First-principles data

With DFT (r2SCAN), we obtain for In8Pd5 [Pm-3m, #221] a formation energy of -0.50 eV per atom.
Calculations on La2W3O12 [P-421m] with hybrid DFT (HSE06) yield a formation energy of -2.70 eV per atom. Experiment gives La2W3O12 (C2/c) a formation enthalpy of -4540 kJ/mol.
Calculations on CuS2O7 [C2/c, #15] with r2SCAN+U+rVV10 (remark: the magnetic order is undecided) yield a largest atomic moment of 0.78 μB, a magnetisation of 0.09 T and a lead of parallel spins over the best other order of 0.0 meV per magnetic atom.
Calculations on Ga3TcN4 [Pmn21] with DFT (r2SCAN) yield a magnetic moment of 0.00 μB per atom.
With DFT (r2SCAN), we obtain for NiMn3Ge3 [Pnma, #62] a calculated band gap of 0.00 eV.
With DFT (r2SCAN), we obtain for Cu9Ni2La3 [Immm, #71] a density of 7.96 g/cm³, an energy above competing phases of 48 meV/atom, a cohesive energy of 4.15 eV/atom and a states at Fermi level of 0.40 per eV per atom.
With DFT (r2SCAN), we obtain for the (001) surface of V3Re4Al [I4/mmm] a surface energy of 3.23 J/m².
Calculations on a (110) slab of beta-ZnC2O4 with DFT (r2SCAN) yield a surface energy of 0.25 J/m².
Calculations on a (11-20) slab of Ga4Ag3O8 [R-3m, #166] with DFT (r2SCAN) yield a surface energy of 0.99 J/m².
Calculations on a (10-1) slab of WZr2C3 [C2/m, #12] with DFT (r2SCAN) yield a work function of 3.32 eV.
Calculations on a neutral vacancy on the indium sublattice in Heusler InAg2La (In-rich) with DFT (r2SCAN) yield a formation energy of 2.46 eV.
Calculations on Al5GaZn4Se12 [P1, #1] with hybrid DFT (HSE06) yield a calculated band gap of 3.23 eV.
With r2SCAN+rVV10, we obtain for the (001) surface of Cs12Ag5BiCuTa5Te20Se4 [F222] a surface energy of 0.17 J/m².
Calculations on the (010) surface of CaPrGe3 [Cmcm] with DFT (r2SCAN) yield a surface energy of 0.53 J/m².
Calculations on Ag33Rb4Cl2 [P-3, #147] with r2SCAN+rVV10 yield a density of 7.47 g/cm³, an energy above competing phases of 36 meV/atom, a cohesive energy of 3.03 eV/atom and a states at Fermi level of 0.24 per eV per atom.
With hybrid DFT (HSE06), we obtain for Ba28In24OSe19 [Cm] a calculated band gap of 0.00 eV.
Calculations on Pb4Ca3Se7 [R-3m, #166] with r2SCAN+rVV10 yield a magnetic moment of 0.00 μB per atom.
With evGW0, we obtain for MgAg2SiSe3S [Cm, #8] a calculated band gap of 2.37 eV.
With DFT (r2SCAN), we obtain for Ta3LiS6 [P6_322, #182] a magnetic moment of 0.00 μB per atom.
With DFT (r2SCAN), we obtain for CsHf12B27 [P-3m1] a density of 8.45 g/cm³, an energy above competing phases of 62 meV/atom, a cohesive energy of 7.01 eV/atom and a states at Fermi level of 0.11 per eV per atom.
Calculations on ZrHf2C2OF [R3m, #160] with DFT (r2SCAN) yield a formation energy of -2.05 eV per atom.
Calculations on Zr4C3 [I4132] with DFT (r2SCAN) yield a magnetic moment of 0.00 μB per atom.
Calculations on CrPt5Si [P4/mmm] with DFT (r2SCAN) yield a formation energy of -0.52 eV per atom.
Calculations on KGdCuWO6 [P1] with hybrid DFT (HSE06) yield a magnetic moment of 0.00 μB per atom.
With r2SCAN+rVV10, we obtain for Sn12HgSe24 [R-3, #148] a magnetic moment of 0.00 μB per atom.
With r2SCAN+U, we obtain for VTi4O8 [P1, #1] an energy of a vacancy of O in a face of 5.40 eV.
Calculations on BaZn3N3H6F5 [P1, #1] with hybrid DFT (HSE06) yield a magnetic moment of 0.00 μB per atom.
With r2SCAN+rVV10, we obtain for Ga2Zn3Ge3As8 [P-4, #81] a density of 5.36 g/cm³, an energy above competing phases of 4 meV/atom and a cohesive energy of 3.25 eV/atom.
With HSEsol, we obtain for Lu2Ba3H2O5 [P4/nmm, #129] a calculated band gap of 4.38 eV.
With DFT (r2SCAN), we obtain for AlMn2Te4 [Pnma, #62] (elements: metals) an energy of the cheapest swap of two unlike atoms of 0.50 eV.
With DFT (r2SCAN), we obtain for Fe13Cu2Si4 [R-3m] a formation energy of -0.14 eV per atom.
With DFT (r2SCAN), we obtain for the (11-20) surface of ZrZn3 [P63/mmc] a surface energy of 1.44 J/m².